Within DFT (PBEsol), TiSiN2O in Cc, #9 (remark: doubtful) is found to have an average electron effective mass of 4.55 m0.
hexagonal MoTe2 ((0001) biaxial strain, ε = -1%) was studied in rev-vdW-DF2, where its strain energy per atom equals 2.569 meV atom⁻¹ and its avg. in-plane stress (+ = tension) equals -1.566 GPa.
β-Mg2Si was studied in HSE06@PBE, where its calculated minimum vertical band gap equals 2.519 eV. In the lab, it shows a smallest direct gap of 2.17 eV.
Within DFT (PBEsol), Fe2ZrSi2 in I4/mmm, #139 is found to have a mass per unit volume of 6.409 g/cm³, a ⟨d_NN⟩ of 2.359 Å, a length of lattice vector a of 3.808 Å, a cell length c of 9.261 Å and a mean Fe-site bond distance (CN = 4) of 2.213 Å.